HfTa3Co2 (Fmm2) by r²SCAN -> heat of formation -0.16 eV atom⁻¹
Zr3BS2 (C2/m) by r²SCAN -> second-order elastic constant C46 31.6 GPa
Na3Ca2OsO6 (C2/m) by r²SCAN -> Ca-site Vzz 2.80 ×10²¹ V/m², EFG asymmetry parameter η at the Ca site 0.21, size of the Ca NMR quadrupolar coupling CQ 2.76 MHz, highest zero-field quadrupole resonance frequency of the Ca nuclei 0.589 MHz
La2NiGa7 (P-4m2) by r²SCAN -> spectral width of the indefinite-permittivity range 0.00 eV, mean imaginary dielectric constant ε₂ due to interband transitions at wavelengths of 800 to 2500 nm 47
USiAsO (Pmmn) by r²SCAN -> NN U–O separation 2.28 Å, NN Si–As separation 2.53 Å
LuBiO3 (Pnma) by GW (G0W0@r2SCAN) -> calculated smallest direct band-gap energy Eg,dir 4.41 eV, Z_VBM 0.77, quasiparticle weight at the conduction band minimum 0.82, calculated band gap in the presence of spin-orbit coupling 3.95 eV, calculated smallest same-k valence-to-conduction gap with SOC 3.95 eV
Ba2ScTaS6 (R-3m) by r²SCAN -> me* in the ab plane 0.35 mₑ, effective electron mass in the c direction 0.28 mₑ
LaNiSb2 (I4/mmm) by r²SCAN -> average net Bader charge per La atom 1.53 e, average net Bader charge per Ni atom -0.32 e, average net Bader charge per Sb atom -0.61 e
La3MgTi4O12 (P1) by r2SCAN+U -> O 2p orbital occupancy per atom 4.9, band center ε_2p − E_VBM of occupied O states -4.90 eV
Na2SrCoV2O8 (P2_1/c) by r2SCAN+U -> effective electron mass in the c direction 2.0 mₑ, electron effective mass along b 2.6 mₑ
Y4Ga2O9 (Pbcn) by r²SCAN -> Ga-site Vzz -3.99 ×10²¹ V/m², EFG asymmetry parameter η at the Ga site 0.91, size of the Ga NMR quadrupolar coupling CQ 16.5 MHz, highest zero-field quadrupole resonance frequency of the Ga nuclei 9.33 MHz
Sr2AgBiS4 (P2/m) by r2SCAN+rVV10 -> Ag 4d orbital occupancy per atom 9.9, band center ε_4d − E_VBM of occupied Ag states -2.52 eV, Bi 6s orbital occupancy per atom 2.0, band center ε_6s − E_VBM of occupied Bi states -10.46 eV, Bi 6p orbital occupancy per atom 2.1, S 3p orbital occupancy per atom 5.1
FeAl (Imma) by r²SCAN -> Im ε_inter at ħω = 0.5 eV 51, Im ε_inter at ħω = 0.75 eV 42, Im ε_inter at ħω = 1 eV 43, Im ε_inter at ħω = 1.25 eV 31, Im ε_inter at ħω = 1.5 eV 23, Im ε_inter at ħω = 2 eV 15
Mg2RhB6 (Pbam) by r²SCAN -> C_abs/V of a small sphere in water (400–700 nm) 10 μm²/μm³, C_abs/V of a small sphere in water (700–1350 nm) 2.4 μm²/μm³
CrRh6Pd (P4/mmm) by r²SCAN -> shear modulus 135 GPa, Young's modulus 341 GPa, Poisson's ratio ν 0.26, mass density 11.7 g/cm3, modulus of hydrostatic compression 239 GPa, universal anisotropy index (5G_V/GR + KV/KR − 6) 0.40
La6NiIr2 (P2_1/c) by r²SCAN -> product of resistivity and electron mean free path along the least favourable axis 32.1 ×10⁻¹⁶ Ω m²
C25H28N2O12S2 (P1) by r2SCAN+rVV10 -> heat of formation -0.39 eV atom⁻¹
Ac5Mo2O12 (C2/m) by r2SCAN+U -> average Bader volume per Ac atom 22.5 Å3, average Bader volume per Mo atom 10.4 Å3, average Bader volume per O atom 15.7 Å3
GaPaI6 (C2/m) by r2SCAN + spin-orbit coupling -> hole-band spin splitting 0.00 meV, spin-splitting coefficient αVB 0.00 eV Å, conduction band spin-splitting energy 0.00 meV, spin-splitting parameter α of the conduction band 0.00 eV Å
BaSc2Se4 (Cmcm) by r2SCAN+rVV10 -> Ba 5p orbital occupancy per atom 6.0, band center ε_5p − E_VBM of occupied Ba states -12.42 eV, Sc 3d orbital occupancy per atom 1.6, Se 4p orbital occupancy per atom 4.9, band center ε_4p − E_VBM of occupied Se states -2.22 eV
La3Mg7Rh4 (C2/m) by r²SCAN -> second-order elastic constant C11 96.3 GPa, second-order elastic constant C12 64.0 GPa, second-order elastic constant C13 38.1 GPa, second-order elastic constant C22 94.7 GPa, second-order elastic constant C23 55.8 GPa, second-order elastic constant C33 96.3 GPa
ordered Cs0.5K0.375Na0.125Cl (R-3m) by HSE -> calculated band gap in the presence of spin-orbit coupling 6.16 eV
CdV2O4 (I4_1/a) by r2SCAN+U -> O-site Vzz 1.17 ×10²¹ V/m², EFG asymmetry parameter η at the O site 0.92, size of the O NMR quadrupolar coupling CQ 0.727 MHz, highest zero-field quadrupole resonance frequency of the O nuclei 0.195 MHz
Rb2TeSe2 (Imm2) by r2SCAN+rVV10 -> heat of formation -0.97 eV atom⁻¹